Fe1 Hf1 Si1 [P4/nmm, tetragonal]; r2SCAN+rVV10; volume per atom 14.8 Å³ per atom
Ta3W2Nb3 [Imm2], at 8 GPa; PET-OMat-S (machine-learned potential); volume per atom 17.0 Å³ per atom
Ga4 Ta1 Zr1 [P6/mmm, hexagonal]; r²SCAN; volume per atom 16.7 Å³ per atom
In1 Sb1 Te3 [Cmc21, orthorhombic]; rev-vdW-DF2; volume per atom 32.6 Å³ per atom